First-principles data

compound	symmetry	case	method	remark	result
quartz (silica)	P3₂21	Mg–F defect pair (Mg_Si–F_O), lowest-energy structure taken separately for each charge	hybrid DFT (HSE06)	the supercell may bias an open shell's anisotropy; not checked against measurements	strain derivative of the formation energy in charge state 0 under tensile biaxial strain in the (001) plane -55 meV/%; strain sensitivity of the defect formation energy under [100] uniaxial tensile stress, signed minimum over orientations (q = 0) -39 meV/%; dE_f/dε for uniaxial stress ∥ [100] (ε > 0 in tension, q = 0, max. over orientations) -4 meV/%
monoclinic hafnium oxide	P2₁/c	Hf-site Nb (Nb_Hf), lowest-energy structure taken separately for each charge	DFT (r2SCAN)	the supercell may bias an open shell's anisotropy; not checked against measurements	strain derivative of the formation energy in charge state 0 under tensile biaxial strain in the (001) plane 34 meV/%; strain coefficient of the formation energy for uniaxial stress along [100], tension positive, charge state q = 0 5 meV/%
HZO	Pc	Ta–F defect pair (Ta_Hf–F_O), ordered phase of the alloy, minimum-energy defect configuration at each q	DD-r2SCAN	the pair may not be bound; the supercell may bias an open shell's anisotropy; not checked against measurements	dE_f/dε_∥ ((001) biaxial strain, tension positive, charge state +1, EF = E_VBM) 26 meV/%; linear coefficient of E_f(ε) for uniaxial stress in the [100] direction, ε > 0 in tension, charge state +1, εF at the VBM -5 meV/%
beta-silicon nitride	-	Ge–B defect pair (Ge_Si–B_Si), lowest-energy structure taken separately for each charge	hybrid DFT (HSE06)	the supercell may bias an open shell's anisotropy; not checked against measurements	strain derivative of the formation energy in charge state 0 under tensile biaxial strain in the (001) plane 10 meV/%; strain sensitivity of the defect formation energy under [100] uniaxial tensile stress, signed minimum over orientations (q = 0) -9 meV/%; dE_f/dε for uniaxial stress ∥ [100] (ε > 0 in tension, q = 0, max. over orientations) 14 meV/%